Calculated properties

Calculations on Co incorporated on the Os sublattice (CoOs) in Li₄OsH₆ (R3̄c) (1/4 substitution) with optB88-vdW (remark: doubtful: it includes the strain energy of another functional's geometry) yield a substitutional energy of 1.01 eV.
With PBEsol, we obtain for Zn substituting for In in InAl3PAs3 (Pmm2) (1 in 4) a substitutional energy of 0.53 eV.
With r2SCAN, we obtain for Re incorporated on the Mn sublattice (ReMn) in MgMnAu₂ (P4/mmm) (1/8 substitution) (remark: doubtful) a substitutional energy of 3.12 eV.
With PBEsol, we obtain for Cl substituting for B in BaIr2B2 (I4/mmm) (1 in 10) a substitutional energy of 0.09 eV.